Computed values

Calculations on a niobium atom occupying a cobalt lattice site in CsCl-type CoSi (Nb doping level: 12.5%) with LDA (remark: doubtful) yield a net spin moment of the cell of 0.000 μB and a largest spin moment on one atom of 0.000 μB. With PBEsol, we obtain for a neutral interstitial hydrogen atom in Ga$_{3}$AlAs$_{2}$Sb$_{2}$ [P1, No. 1] (32-atom supercell) (remark: doubtful) a net spin moment of the cell of 0.213 μB and a largest spin moment on one atom of 0.011 μB. Calculations on a neutral francium vacancy defect in FrAgS [Cmcm, No. 63] (24-atom supercell) with HSE06 (remark: doubtful) yield a net spin moment of the cell of 0.000 μB and a largest spin moment on one atom of 0.000 μB. Calculations on a boron atom occupying a carbon lattice site in Sc$_{2}$C$_{3}$N$_{6}$ [R$\bar{3}$c, No. 167] (on 1 of 12 sublattice sites) with r2SCAN yield a net spin moment of the cell of 1 μB and a largest spin moment on one atom of 0.238 μB. With r2SCAN+D3(BJ)-ATM, we obtain for a bromine atom occupying an oxygen lattice site in CaO (on 1 of 16 sublattice sites) (remark: doubtful: the moment doesn't fit the electron count, so bands are partly filled on this k-mesh) a net spin moment of the cell of 0.735 μB and a largest spin moment on one atom of 0.022 μB. With BEEF-vdW, we obtain for Mn substituting for Cu in Cu3N [Pm-3m] (1 in 24) a net spin moment of the cell of 4 μB and a largest spin moment on one atom of 3.659 μB. Calculations on a carbon atom occupying a sulfur lattice site in kesterite-type Cu$_{2}$ZnSnS$_{4}$ (on 1 of 16 sublattice sites) with PBEsol (remark: doubtful) yield a net spin moment of the cell of 0.146 μB and a largest spin moment on one atom of 0.036 μB. Calculations on a neutral bromine vacancy defect in a sheet of ScOBr (24-atom supercell) with PBEsol yield a net spin moment of the cell of 1 μB and a largest spin moment on one atom of 0.125 μB.